{"formula": "Cs3SeO4F", "sg": "I4/mcm", "xc": "SCAN", "remark": "doubtful: it includes the strain energy of another functional's geometry", "formation enthalpy [eV per atom]": -1.91}
{"formula": "Ti-Al-Co compound Ti₂Al₃Co₃", "sg": "R3̄m, rhombohedral", "xc": "DFT (r2SCAN)", "formation enthalpy [eV per atom]": -0.27}
{"formula": "Ag-Au-In compound AgAu₂In", "sg": "Cmc2₁, orthorhombic", "xc": "SevenNet-0 (machine-learned potential)", "remark": "doubtful: it relaxed to a cell whose proportions differ from the given one's by over 8%", "formation enthalpy [eV per atom]": -0.10}
{"formula": "Co₄P₆N₁₂S", "sg": "I4̄3m, cubic", "xc": "DFT (LDA)", "remark": "not the ground state; doubtful: it includes the strain energy of another functional's geometry", "formation enthalpy [eV per atom]": -0.56}
{"formula": "Ta3W4", "sg": "R3m", "xc": "rSCAN", "remark": "doubtful: it includes the strain energy of another functional's geometry", "formation enthalpy [eV per atom]": -0.08}
{"formula": "MgRh₂S₄ (magnesium rhodium sulfide)", "sg": "Fd3̄m, cubic", "xc": "PET-OMat-S (machine-learned potential)", "formation enthalpy [eV per atom]": -0.73}
{"formula": "BaAg2SiSe2Te2", "sg": "Fmm2", "xc": "DFT-PBEsol", "formation enthalpy [eV per atom]": -0.62}
{"formula": "Mo₆C₅ (molybdenum carbide)", "sg": "C2/m, monoclinic", "xc": "DFT (r2SCAN)", "formation enthalpy [eV per atom]": -0.01}
{"formula": "Ni₂ZnSi₂ (nickel zinc silicide)", "sg": "C2/m, monoclinic", "xc": "DFT (r2SCAN)", "formation enthalpy [eV per atom]": -0.25}
{"formula": "V₂MoSe₈ (vanadium molybdenum selenide)", "sg": "Cmm2, orthorhombic", "xc": "DFT-PBEsol", "formation enthalpy [eV per atom]": -0.16}
{"formula": "CsGaCdCl6", "sg": "P312", "xc": "MS2", "remark": "doubtful: it includes the strain energy of another functional's geometry", "formation enthalpy [eV per atom]": -1.43}
{"formula": "LaAu2Zn2", "sg": "I4/mmm", "xc": "GAM", "formation enthalpy [eV per atom]": -0.25}
{"formula": "Cu₃AsS₃Se", "sg": "Cm, monoclinic", "xc": "MS-PBEl", "remark": "doubtful: it includes the strain energy of another functional's geometry", "formation enthalpy [eV per atom]": -0.10}
{"formula": "Al3B5Sb5As3", "sg": "P3m1", "xc": "TPSS", "remark": "doubtful: it includes the strain energy of another functional's geometry", "formation enthalpy [eV per atom]": 0.29}
{"formula": "Ag2AuIn", "sg": "P4/mmm", "xc": "hybrid DFT (HSE06)", "remark": "doubtful: it includes the strain energy of another functional's geometry", "formation enthalpy [eV per atom]": -0.12}
{"formula": "Ti₆CuTe₂ (titanium copper telluride)", "sg": "P6̄2m, hexagonal", "xc": "hybrid DFT (HSE06)", "formation enthalpy [eV per atom]": -0.40}
{"formula": "La-Co-Ag compound La₂CoAg", "sg": "R3m, rhombohedral", "xc": "DFT-PBEsol", "formation enthalpy [eV per atom]": -0.07}
{"formula": "Lu-Ag-Pb compound LuAgPb", "sg": "P6₃mc, hexagonal", "xc": "PET-OMat-S (machine-learned potential)", "formation enthalpy [eV per atom]": -0.32}
{"formula": "Nb-Ru-Co-Ti compound NbRuCoTi", "sg": "F4̄3m, cubic", "xc": "DFT-PBEsol", "remark": "not the ground state", "formation enthalpy [eV per atom]": -0.33}
{"formula": "TiRuO3", "sg": "R3c", "xc": "DFT (r2SCAN)", "formation enthalpy [eV per atom]": -2.27}
{"formula": "SrTiH4", "sg": "R-3m", "xc": "DFT (r2SCAN)", "formation enthalpy [eV per atom]": -0.38}
{"formula": "Pb3ZnSe4", "sg": "P-43m", "xc": "PET-OMat-S (machine-learned potential)", "formation enthalpy [eV per atom]": -0.43}
{"formula": "magnesium titanate", "sg": "P4mm, tetragonal", "xc": "DFT-PBEsol", "formation enthalpy [eV per atom]": -2.83, "measured": "MgTiO3 (geikielite, R-3): formation enthalpy -1572.6 kJ/mol (298.15 K)"}
{"formula": "Ir-Ni-Ga compound IrNi₁₂Ga₃", "sg": "P4/mmm, tetragonal", "xc": "DFT (r2SCAN)", "formation enthalpy [eV per atom]": -0.21}
{"formula": "ordered Ba₀.₅Sr₀.₅Sn₂O₃", "sg": "Amm2, orthorhombic", "xc": "hybrid DFT (HSE06)", "formation enthalpy [eV per atom]": -1.85}
{"formula": "Ag₂CdSiSe₂Te₂", "sg": "C2, monoclinic", "xc": "MACE-MPA-0 (machine-learned potential)", "formation enthalpy [eV per atom]": -0.28}
{"formula": "chalcopyrite ZnSiP2", "sg": "I-42d", "xc": "DFT (r2SCAN)", "formation enthalpy [eV per atom]": -0.40, "measured": "formation enthalpy -123.9 kJ/mol, or -0.321 eV/atom"}
{"formula": "ordered Ga₀.₇₅Al₀.₂₅As₀.₇₅Sb₀.₂₅", "sg": "R3m, rhombohedral", "xc": "DFT-PBEsol", "formation enthalpy [eV per atom]": -0.26}
{"formula": "VWO2", "sg": "R-3m", "xc": "SOGGA", "formation enthalpy [eV per atom]": -1.51}
{"formula": "ordered Cs₀.₅Rb₁.₅PI₅", "sg": "Pmm2, orthorhombic", "xc": "DFT (LDA)", "formation enthalpy [eV per atom]": -1.14}
{"formula": "C₆H₄ClP₃", "sg": "P1̄, triclinic", "xc": "r²SCAN+D3(BJ)", "formation enthalpy [eV per atom]": 0.18}
{"formula": "LiCd₂ScTe₄ (lithium cadmium scandium telluride)", "sg": "I4̄2m, tetragonal", "xc": "PET-OMAD-S (machine-learned potential)", "formation enthalpy [eV per atom]": -0.66}